Calculated properties

With PBEsol, we obtain for the band of the umbrella of CH3 bonded to N (6 modes per cell) at the reacting site after the step Ge-O-H* + Hf(NMe2)4 → Ge-O-Hf(NMe2)3* + HNMe2 (earlier: GeCl4 binds at O-H and loses Cl as HCl, then H2O replaces the grafted group's Cl with OH, releasing HCl (three times)) on α-cristobalite SiO2(101) with 4.9 single silanols per nm² (1.6 nm² cell) (remark: not checked against measurements; the product may have lower forms) an I_IR per cell (E ⊥ surface) of 4.7 km/mol.
Calculations on the band of the rock of CH3 bonded to Si (mixed with the antisymmetric Si-C stretch of CH3 bonded to Si; the lower in wavenumber of 2 such; 2 modes per cell) at the reacting site after the step O-H* + SiMe3(NMe2) → O-SiMe3* + HNMe2 on hydroxylated monoclinic HfO₂(-111) slab carrying 2.3 bridging and 2.3 terminal OH groups per square nanometer (1.3 nm² cell) with r²SCAN+rVV10 (remark: not checked against measurements; the product may have lower forms) yield an I_IR per cell (E ⊥ surface) of 0.3 km/mol.
Calculations on the band of the antisymmetric N-C stretch of CH3 bonded to N (one mode per cell) at the reacting site after the step SiMe3(NMe2) → SiMe3* + NMe2* on pristine MgO(100) (1.4 nm² cell) with r²SCAN+rVV10 (remark: not checked against measurements; the product may have lower forms) yield an I_IR per cell (E ⊥ surface) of 0.0 km/mol.
With r²SCAN+rVV10, we obtain for the band of the symmetric Mo-O stretch of O bonded to C and two Mo (mixed with the symmetric Mo-C stretch of C bonded to three Mo, O and W; one mode per cell) at the reacting site after the step W(CO)6 → W(CO)5* + CO* on bare Mo(110) (1.1 nm² cell) (remark: not checked against measurements; the product may have lower forms) an I_IR per cell (E ⊥ surface) of 0.1 km/mol.
Calculations on the band of the antisymmetric N-H stretch of weakly hydrogen-bonded NH2 bonded to Hf and Si (one mode per cell) at the reacting site after the step N-H* + HfCl4 → N-HfCl3* + HCl on β-Si₃N₄(0001) (NH₂: 6.0 nm⁻², NH: 6.0 nm⁻²) (1.5 nm² cell) with r²SCAN+rVV10 (remark: not checked against measurements; the product may have lower forms) yield an I_IR per cell (E ⊥ surface) of 11 km/mol.
With r²SCAN+rVV10, we obtain for the band of the antisymmetric Ge-H stretch of GeH3 bonded to Si (4 modes per cell) at the reacting site after the step Ge2H6(g) → GeH3* + GeH3* (at the two atoms of one dimer (bare Si and bare Si)) on Si₀.₅Ge₀.₅(001) slab with 2×1 reconstruction and H passivation of the remaining surface sites (2.5 nm² cell) (remark: not checked against measurements; the product may have lower forms) an I_IR per cell (E ⊥ surface) of 26 km/mol.
Calculations on the band of the bend of SiH bonded to three Si (2 modes per cell) at the reacting site after the step NH3(g) → NH2* + H* (at the two atoms of one dimer (bare Si and bare Si)) on clean Si(001)-2×1 (2.4 nm² cell) with rev-vdW-DF2 (remark: not checked against measurements; the product may have lower forms) yield an I_IR per cell (E ⊥ surface) of 0.5 km/mol.
Calculations on the band of the bend of NH bonded to three Ga (the higher in wavenumber of 2 such; one mode per cell) at the reacting site before the step N-H* + SiMe3(NMe2) → N-SiMe3* + HNMe2 on GaN(10-10), with one NH2 on each top Ga and one H on each top N (1.0 nm² cell) with PBEsol (remark: not checked against measurements; rough, from few k-points) yield an in-plane infrared intensity I_x + I_y per cell of 70 km/mol.
Calculations on the band of the scissor of CH2 bonded to C and N (mixed with the antisymmetric deformation of CH3 bonded to C; 2 modes per cell) at the reacting site before the step O-H* + O-SiH2(NEt2)* → (O)2SiH2* + HNEt2 (earlier: SiH2(NEt2)2 binds at O-H and loses NEt2 as HNEt2) on amorphous InGaZnO₄ surface with 6.9 OH groups per nm² (1.2 nm² cell) with PBEsol (remark: not checked against measurements; one small patch, and a learned potential made the glass) yield an I_IR per cell (E ⊥ surface) of 9.2 km/mol.
Calculations on the band of the Si-H stretch of SiH2 bonded to two Ge (the lower in wavenumber of 2 such; one mode per cell) at the reacting site before the step Cl* + H* → HCl(g) (with both atoms from the first of two neighbouring top atoms that aren't dimerised (SiH-Cl and SiH-H); each site atom also has an outer H) on otherwise H-covered Ge(001)-2×1 whose top layer is Si (2.6 nm² cell) with r²SCAN+rVV10 (remark: not checked against measurements) yield an I_IR per cell (E ⊥ surface) of 4.2 km/mol.